First-principles data

* BeCd3S4 (P-43m), Se substituting for S, 1 in 16: r2SCAN+rVV10 theoretical widest gap in the density of states around EF 2.004 eV, theoretical energy gap between occupied and unoccupied states 2.004 eV
* BaPdSbO6 (P312, trigonal), (11-20) face, 7.9-Å-thick slab: r2SCAN surface formation energy 1.1 J/m^2
* Sb2AsS2 (C2/m, monoclinic), Ca-on-Sb substitution (3-fold site), substituted fraction x = 1/12: r2SCAN+D3(BJ) a-axis length 10.69 Å, length of lattice vector b 3.931 Å, c lattice constant 12.33 Å, average bond length at the dopant site (3 nearest neighbors) 2.943 Å, ΔV_atom/V_atom -1.092 %
* TiNbTa8Mo2 (P-1, triclinic): PET-OMat-S (machine-learned potential) S-wave velocity of the polycrystalline material 1.823 km/s, Debye temperature from elastic constants 235.1 K